DFT results

LaPd4Zn intermetallic (space group Cmmm, No. 65), -1.5% biaxial strain in the (100) plane / HISS / volume 18.0 Å³ per atom